1. orthorhombic Mo3WS8 in Imm2, #44: PBE+D3(BJ) hole effective mass m_h* harmonically averaged over directions 0.697 m₀